First-principles data

amorphous SiO2 with 4.1 F per nm², etch step (*O)2SiF2 + CH3F(g) → (*O)SiF3 + *OCH3 (CH3F breaking the Si-O back bond), at the Si that starts bonded to F at 1.56, F at 1.58, O at 1.60 and O at 1.61 Å, whose 1.61 Å bond breaks, 1.45 nm² cell by rev-vdW-DF2//r2SCAN+rVV10 (remark: r2SCAN+rVV10 missed its lab check on barriers; one patch of a glass that a learned potential made; one site of one small amorphous model; the surface is metastable, as it has a lower form) => activation barrier (from the adsorbed state) 2.29 eV, transition-state energy (relative to the separated reactants) 2.00 eV, reverse barrier 2.23 eV, overall barrier (largest rise from any state to a later one) 2.29 eV
TiN (100), bare, reaction Hf(NEtMe)4 → C12H31HfN4* + H* (by C-H scission, on the surface's metal atoms; Hf(NEtMe)4 = tetrakis(ethylmethylamido)hafnium), 1.16 nm² cell by rev-vdW-DF2//r2SCAN+rVV10 (remark: r2SCAN+rVV10 missed its lab check on barriers; crowded by its periodic images) => activation barrier (from the adsorbed state) 1.19 eV, transition-state energy (relative to the separated reactants) -1.15 eV
β-Si3N4 (0001) surface with NH2 and NH densities of 6.0 and 6.0 nm⁻², respectively, reaction N-SiH2(NEt2)* + H → N-SiH2* + HNEt2 (ligand's removal by a hydrogen atom; following N-H* + SiH2(NEt2)2 → N-SiH2(NEt2)* + HNEt2; the grafted Si is bonded to one NH of the surface), 1.50 nm² cell by r2SCAN+rVV10 (remark: not checked against measurements; the saddle covers only part of the step) => activation barrier (from the adsorbed state) 0.42 eV, transition-state energy (relative to the separated reactants) 0.36 eV, reverse barrier (from the adsorbed products) 0.17 eV
bare Si(100), with buckled dimers (p(2×2)), reaction N2H4 → NHNH2* + H* (dissociative adsorption), 1.18 nm² cell by HSE06-D3(BJ)//r2SCAN+rVV10 (remark: r2SCAN+rVV10 missed its lab check on barriers) => activation barrier (from the adsorbed state) 1.00 eV, transition-state energy (relative to the separated reactants) -0.85 eV, reverse barrier 1.21 eV
otherwise H-passivated 4H-SiC(0001) surface with bilayer-high steps, reaction NH2* → NH* + H* (decomposition of an adsorbed fragment; the group's H moves to a surface C atom that is two bonds from its site) at two neighbouring atoms of a step's edge (C-NH2 and bare C), 2.62 nm² cell by r2SCAN+rVV10 (remark: this method missed its lab check on barriers; the reference surface relaxed to a lower form) => activation barrier 1.20 eV, reverse barrier 1.56 eV
clean Si(001)-2×1, with its top two layers of Ge, reaction GeH4(g) → GeH3* + H* (dissociative adsorption) at the two atoms of one dimer (bare Ge and bare Ge), 2.36 nm² cell by HSE06-D3(BJ)//r2SCAN+rVV10 (remark: r2SCAN+rVV10 missed its lab check on barriers) => activation barrier (from the adsorbed state) 0.75 eV, transition-state energy (relative to the separated reactants) 0.29 eV, reverse barrier 2.03 eV, overall barrier (largest rise from any state to a later one) 0.75 eV
clean GaN(0001) with a 2×2 Ga-adatom reconstruction, reaction N2H4(g) → NH2* + NH2* (dissociative adsorption; NH2 goes to the Ga rest atom and NH2 to the Ga adatom) at an adatom and the nearest rest atom (bare Ga and bare Ga), 1.05 nm² cell by rev-vdW-DF2//r2SCAN+rVV10 (remark: r2SCAN+rVV10 missed its lab check on barriers) => activation barrier (from the adsorbed state) 1.09 eV, transition-state energy (relative to the separated reactants) -0.54 eV, reverse barrier 2.93 eV
bare wurtzite ZnO(10-10), ligand transfer O* + Hacnac → O-H* + acnac* (acnac = 4-iminopent-2-en-2-olate), which hands acnac to a top Zn atom (originally bonded to 3 O), 1.34 nm² cell by r2SCAN+rVV10 (remark: not checked against measurements) => activation barrier (from the adsorbed state) 0.22 eV, transition-state energy (relative to the separated reactants) -1.65 eV, reverse barrier 0.03 eV